Simulation summary

PBEsol+SOC run on thortveitite-type manganese(II) diarsenate, (110) face, 10.4 Å slab (remark: not the ground state; doubtful: it includes the strain energy of another functional's geometry) finished: γ_surf = 0.43 J m-2
PBEsol run on rhombohedral Ga₃AlP₃Sb (#160), (112̄0) face, 9.9 Å slab finished: γ_surf = 0.68 J m-2
r²SCAN run on rhombohedral SrCa₈Pd₆ (#148), (112̄0) face, 8.6 Å slab finished: γ_surf = 0.75 J m-2
HSE06 run on PdSn (P63/mmc), (10-10) surface, 7.1 Å film (remark: doubtful: it includes the strain energy of another functional's geometry) finished: γ_surf = 0.92 J m-2
r²SCAN run on orthorhombic Y₄ZnGa₃ (#44), (010) face, 8.6 Å slab finished: γ_surf = 1.35 J m-2
HSE06 run on monoclinic YNiAu (#14), (001) face, 3.4 Å slab (remark: doubtful: it includes the strain energy of another functional's geometry) finished: γ_surf = 1.44 J m-2
r²SCAN run on monoclinic Cs₃BAs₂ (#15), (110) face, 6.7 Å slab finished: γ_surf = 0.19 J m-2
WC run on orthorhombic LiCaSb (#62), (001) face, 16.4 Å slab finished: γ_surf = 0.87 J m-2